Simulation summary

- TiHfCN (Cm): SCAN (remark: doubtful: it includes the strain energy of another functional's geometry) ΔE_f -1.53 eV per atom
- rock-salt lead telluride (Fm-3m), +1% biaxial strain in the (001) plane: LDA energy relative to the unstrained structure 2.717 meV per atom, avg. in-plane stress (+ = tension) 1.325 GPa
- zircon-type ZrSiO4, -1.5% uniaxial strain along [110]: r2SCAN energy relative to the unstrained structure 1.206 meV per atom, applied uniaxial stress (σ > 0 for tension) -2.345 GPa
- TiReS2Te2 (P-6m2): PBE+D3(BJ) ΔE_f -0.40 eV per atom
- Hf2CN (R-3m), on the lattice of Ti2CN: PBEsol near-Fermi-level density of states (DOS, window half-width ≈ 0.2 eV) 0.198 states/eV per atom
- GeBrI, freestanding sheet, +1% biaxial strain in its plane: r2SCAN (remark: doubtful) E_vac − E_CBM 4.18 eV
- LiAsSe2 (C2/m): r2SCAN theoretical density 4.446 g cm⁻³, mean distance to the closest neighbouring atom 2.483 angstrom, length of lattice vector a 7.918 angstrom, unit-cell edge length b 7.922 angstrom, lattice parameter c 5.733 angstrom, β angle of the conventional unit cell 95.09 deg
- Sn2Cu (Fm-3m): PBE lowest Γ-point phonon frequency excluding acoustic modes (imaginary reported as negative) 112.7 cm⁻¹